trigonal cadmium mercury zinc sulfide (Cd2HgZnS4) in P3m1, ordered P3m1 structure with 20% unlike-atom pairs; PET-OMat-S (machine-learned potential); E_rel (reference: P3m1 ordering, 40% unlike pairs): -1.166 meV per atom